Within HISS, La₄Al₄SeS [C2/m] is found to have an average volume per atom of 26.1 A^3/atom.
Mo₂Al [P3̄m1] was studied in r²SCAN, where its D(E) averaged from about 0.2 eV below to about 0.2 eV above E_F equals 0.464 states/eV per atom, its Fermi-surface average of v_F equals 6.215 10⁵ m/s, its direction-averaged Drude plasma frequency equals 5.954 eV, its bare in-plane plasma frequency ω_p,ab equals 6.290 eV, its Drude plasma frequency for light polarized along c equals 5.216 eV and its orientationally averaged ρλ figure of merit equals 9.891 10⁻¹⁶ Ω m².
KSnFI2 [P21/m] (+3% biaxial strain in the (001) plane, other dimensions held) was studied in PBEsol+D3, where its theoretical band-gap energy equals 2.46 eV.
CaAgZn₂ [R3m] was studied in PET-MAD-S 1.6 (machine-learned potential), where its formation enthalpy equals -0.23 eV per atom.
PdCu₂In [P4/mmm] was studied in r²SCAN (remark: without LO-TO splitting), where its top zone-centre optical mode equals 206 cm^-1.
Within GGA-PBEsol, GaAl₄N₂P₃ [I4̄m2] (-3.6% (001) biaxial strain) is found to have a lowest zone-center optical phonon frequency (negative if imaginary) of 79.66 cm^-1.
Within GGA-PBEsol, Cu₃AlS₄ [I4̄2m] is found to have a D(E) averaged from about 0.2 eV below to about 0.2 eV above E_F of 0.667 states/eV per atom, a VRH shear modulus G of 23.51 GPa, a Young's modulus E in the Hill approximation of 65.06 GPa, an elastic constant C11 of 106.3 GPa, an elastic constant C12 of 86.84 GPa and an elastic constant C13 of 83.07 GPa.
Within HSE, MgIn₂ZrN₄ [I4̄2m] (remark: doubtful) is found to have a formation enthalpy of -0.59 eV per atom.
Within r²SCAN, Ti₃NiN [Cmcm] (at the lattice parameters of Zr₃NiN) is found to have a lowest zone-center optical phonon frequency (negative if imaginary) of 81.21 cm^-1.
La₂S₂BrI [Pmm2] was studied in SG4, where its mean clamped-ion dielectric constant equals 4.531 and its direction-averaged n(0) equals 2.129.
Within r2SCAN+rVV10, BiTeH [P-1] is found to have a lowest zone-center optical phonon frequency (negative if imaginary) of -38.30 cm^-1.
KLi₂VO₄ [I4̄2m] (2.5 GPa) was studied in MS0, where its theoretical minimum direct band gap equals 4.238 eV.